NaInGe2O6 pyroxene by r²SCAN => shear modulus 42.9 GPa, Young's modulus 110 GPa, Poisson ratio 0.29, density 5.01 g/cm³, hydrostatic bulk modulus 80.9 GPa, universal anisotropy index 0.79
orthorhombic RbCd2Cl5 in #63 by r2SCAN+rVV10 => mean Bader charge (Rb) 0.87 e, mean Bader charge (Cd) 1.22 e, mean Bader charge (Cl) -0.66 e